Nb2Pt3S8Se2 (P-3m1), neutral selenium vacancy (VSe), 45 atoms per supercell, pure elements as reference
functional: optB88-vdW
remark: doubtful: it includes the strain energy of another functional's geometry
defect formation energy: 1.37 eV

Au4Ag (I4/mmm), neutral Ag interstitial, 25-atom cell, Ag-rich
functional: r2SCAN+SOC
remark: doubtful: it includes the strain energy of another functional's geometry
defect formation energy: 3.19 eV

Pb7S2Se2Te3 (C2/m), neutral Se-on-S antisite, 42-atom cell, from the pure elements
functional: DFT-r2SCAN
defect formation energy: -0.02 eV

SnGeSi4 (I-4m2), neutral silicon vacancy (VSi) (next to 2 Ge and 2 Si), 30 atoms per supercell, pure elements as reference
functional: r2SCAN+SOC
defect formation energy: 3.47 eV